Calculated properties

We ran RPBE//r2SCAN+rVV10 on the reaction O-H* + (O)2AlMe* → (O)3Al* + CH4 (later ligand exchange; following O-H* + AlMe3 → O-AlMe2* + CH4 and then O-H* + O-AlMe2* → (O)2AlMe* + CH4; the grafted Al is bonded to two O and one OH of the surface) on non-crystalline SiO₂ with 4.1 surface OH per nm² (1.45 nm² surface cell) (remark: not checked against measurements; one patch of a glass that a learned potential made) and found that its overall reaction energy, products separated is -0.13 eV. When an O atom (bonded to 2 Ga and 1 Zn; 3.44 Å from the defect) at interstitial H (charge -1; as a hydroxyl; nearest metals In at 2.7 Å, In at 2.8 Å, Ga at 3.2 Å, In at 3.5 Å and Zn at 3.5 Å) in amorphous InGaZnO₄ quenched at 270 K/ps is calculated with LAK on r2SCAN geometries (remark: such values missed their lab check; a learned potential made the glass; it may ionize in a larger cell; metals trap two of the electrons, and in HSE06 such forms are almost never as stable as charge +1), the ¹⁷O C_Q is 4.67 MHz. When the recoil ejection of SiF from the surface of Si(100)-(2×1), with one F on each dimer atom (kick 25° from the outward normal at a random open azimuth to the group SiF as a whole, which has 3 Si-Si bonds to the surface and whose Si lies 1.51 Å below the highest atom, 1.18 nm² cell at 0 K, one trajectory after a recoil of 8.762 eV) is calculated with r2SCAN molecular dynamics, the normal component of the SiF kinetic energy after 10.4 fs is 6.16 eV, the normal component of the SiF kinetic energy after 20.09 fs is 4.40 eV, the normal component of the SiF kinetic energy after 33.67 fs is 2.64 eV, the normal component of the SiF kinetic energy after 52.88 fs is 1.70 eV, the normal component of the SiF kinetic energy after 70.94 fs is 1.22 eV and the normal component of the SiF kinetic energy after 95.08 fs is 0.86 eV. We ran detailed balance with unit sticking on optB88-vdW//rev-vdW-DF2 on adsorbed ZnI₂ on Mo(110) (remark: the same calculation in rev-vdW-DF2 missed its lab check on binding energies; a bond is so stretched that an adsorbate may be little more than its pieces; some starts fell apart, so it may be short-lived) and found that its log10 of the rate constant for desorption in s⁻¹ at 200 °C is -22.4, its log10 of the rate constant for desorption in s⁻¹ at 300 °C is -15.7 and its log10 of the rate constant for desorption in s⁻¹ at 400 °C is -11.1. When the reaction O-H* + Hf(MeCp)2Me2 → O-Hf(MeCp)2Me* + CH4 (Hf(MeCp)2Me2 = dimethylbis(methylcyclopentadienyl)hafnium) at a full inhibitor layer of aniline (bound by aniline + OH* → C6H6N* + H2O; 4.2 per nm²), less one molecule per cell, on non-crystalline HfO₂ with 6.7 surface OH groups per square nanometer (1.19 nm² supercell) is calculated with optB88-vdW//r2SCAN+rVV10 (remark: not checked against measurements; a surface atom is drawn up, over an unknown barrier; one patch of a glass that a learned potential made), the energy of the adsorbed products relative to the separated reactants is -0.70 eV and the E(separated products) − E(separated reactants) is -0.72 eV. When the band of the symmetric Si-N stretch of NH bonded to two Si (mixed with the rock of CH3 bonded to Si; symmetric Si-C stretch of CH3 bonded to Si; one mode per cell) at the reacting site after the step N-H* + SiMe2(NMe2)2 → N-SiMe2(NMe2)* + HNMe2 on β-Si₃N₄(0001) surface terminated with 6.0 NH₂ and 6.0 NH per nm² (cell area 1.5 nm²) is calculated with rev-vdW-DF2 (remark: not checked against measurements; the product may have lower forms; less sure, as it couples to atoms that were held), the per-cell infrared absorption intensity for light polarized normal to the surface is 2.2 km/mol. When adsorbed CH₃C(CH₂)O on Ru(0001) is calculated with optB88-vdW//rev-vdW-DF2 (remark: the same calculation in rev-vdW-DF2 missed its lab check), the E_form (ref. CH₄(g), H₂O(g), H₂(g)) is 1.80 eV. We ran DFT-PBEsol on an α-In2Se3-type monolayer of In2S3 at the transition state of uniform reversal with its dipole opposite to the polar form's (the polar form is taken with its fourfold metal below and sixfold above, in an applied vertical field D/ε0, positive upward, atoms held fixed) (remark: not checked against measurements) and found that its ΔE relative to the polar state at -2 V/nm is 67.38 meV per 5-atom cell, its ΔE relative to the polar state at -1 V/nm is 48.50 meV per 5-atom cell, its ΔE relative to the polar state at -0.4 V/nm is 37.21 meV per 5-atom cell, its ΔE relative to the polar state at 0 V/nm is 29.70 meV per 5-atom cell, its ΔE relative to the polar state at 0.4 V/nm is 22.20 meV per 5-atom cell and its ΔE relative to the polar state at 1 V/nm is 10.98 meV per 5-atom cell.